Simulation summary

Q: What does DFT-r2SCAN give for V$_{3}$ON(10$\bar{1}$4) surface in R$\bar{3}$?
A: The E$_{surf}$ is 1.95 J/m^2.